First-principles data

Q: What does r²SCAN+rVV10 give for a freestanding (011)-oriented antipolar Pbca ZrO2 thin film with a thickness of 8 cation layers (indexed in a 10.1 × 5.3 × 5.1 Å basis, double-sided H2O adsorption, 3 per side per 74 Å² cell) (remark: not checked against measurements)?
A: The surface stress along the 7.32 Å cell edge (tensile positive) is 1.99 N/m, the surface stress τ transverse to the 7.32 Å unit-cell edge (τ > 0 tensile) is -0.65 N/m and the absolute off-diagonal component of the surface stress tensor, with one axis along the 7.32 Å cell edge is 0.35 N/m.